{"compound": "elementary step CH3* + O* → CH2* + OH* on Ru(0001)", "method": "harmonic transition-state theory on RPBE//rev-vdW-DF2", "log10 of the site-normalized forward rate constant in s⁻¹ at unit coverages, 200 °C": -1.9, "log10 of the site-normalized forward rate constant in s⁻¹ at unit coverages, 300 °C": 0.7, "log10 of the site-normalized forward rate constant in s⁻¹ at unit coverages, 400 °C": 2.6, "log10 of the reverse rate constant in s⁻¹ at 300 °C, per site at unit coverages": 5.0}